| Crystal | Case | Theory | Remark | Stable charge state with the Fermi level at the VBM of monolayer MoS$_2$ [e] | Lowest-energy charge state when the Fermi level is at the conduction band edge of the MoS$_2$ monolayer [e] |
|---|---|---|---|---|---|
| S vacancy with added NH near the interface of amorphous HfO$_2$ on single-layer MoS$_2$ | 1.5 Å from interface 1, on the MoS$_2$ monolayer side | r2SCAN+rVV10 | one site in one model; shallow levels aren't counted; the passivant doesn't stay bonded at the defect; includes a wider rearrangement of the stack | 2 | 0.00 |